Calculated properties

Q: What does HSE06 give for B1 sodium fluoride (P = 6 GPa)?
A: The calculated lowest direct band-gap energy E_dir is 9.270 eV.
In experiments on NaF (Fm-3m) at ambient pressure, the band gap is 11.5 eV.

Task: estimate the PBEsol result for theta-Al2O3 (space group C2/m).
Answer: calculated lowest direct band-gap energy E_dir 4.796 eV
Measurements on Al2O3 (α, R-3c) find a band gap of 8.8 eV (300 K).

Task: estimate the PBEsol result for Ruddlesden-Popper Sr2ZrO4 (space group I4/mmm, no. 139) ((001) biaxial strain, ε = -3%).
Answer: calculated lowest direct band-gap energy E_dir 3.551 eV

Task: estimate the LDA result for Li2H2OTe (space group Pm, no. 6) (remark: doubtful: the gap is so narrow that the bands may be crossed or inverted).
Answer: calculated lowest direct band-gap energy E_dir 0.541 eV

Task: estimate the SCAN result for Mg3SeTe2 (space group P3m1, no. 156).
Answer: calculated lowest direct band-gap energy E_dir 2.421 eV

Task: estimate the HSE06 result for an atomically thin sheet of SnGeSe2 (uniaxial strain of +2% parallel to the shortest primitive vector, no Poisson relaxation) (remark: doubtful: the k-points may have missed a band edge, or a crossing of bands).
Answer: calculated lowest direct band-gap energy E_dir 1.756 eV

Task: estimate the HSE06 result for rhombohedral Ba2BiSbO6.
Answer: calculated lowest direct band-gap energy E_dir 3.823 eV

Task: estimate the GFN1-xTB (tight binding) result for 4H-silicon carbide (+4.5% biaxial strain in (0001), no Poisson relaxation).
Answer: calculated lowest direct band-gap energy E_dir 3.106 eV
When unstrained SiC (3C, F-43m) is measured, the smallest direct gap is 6.0 eV (298 K).

Q: What does HSE03 give for Pb2TiSnO6 (space group P4/mmm, no. 123)?
A: The calculated lowest direct band-gap energy E_dir is 2.820 eV.

Task: estimate the GW (G₀W₀@PBE) result for SiSe2 (silicon diselenide) (space group Ibam, no. 72).
Answer: calculated lowest direct band-gap energy E_dir 3.137 eV

Task: estimate the HSE06@PBE result for YLuSi2O7 (space group C2) (+1.6% biaxial strain in the (001) plane).
Answer: calculated lowest direct band-gap energy E_dir 6.353 eV

Q: What does HSE06@PBE give for anti-Ruddlesden-Popper Ca4Sb2O?
A: The calculated lowest direct band-gap energy E_dir is 1.973 eV.

Q: What does HSE06@PBE give for InGaAlN3 (space group Imm2, no. 44) ((001) biaxial strain, ε = +3.6%)?
A: The calculated lowest direct band-gap energy E_dir is 2.252 eV.

Task: estimate the B3LYP result for HgPb3STe3 (space group Pmm2, no. 25).
Answer: calculated lowest direct band-gap energy E_dir 1.358 eV

Task: estimate the HSE06@PBE result for alpha-GeTe (space group R3m) (-1.5% biaxial strain in the (0001) plane).
Answer: calculated lowest direct band-gap energy E_dir 0.682 eV

Q: What does HSEsol give for vacancy-ordered double perovskite Cs2PdI6?
A: The calculated lowest direct band-gap energy E_dir is 0.492 eV.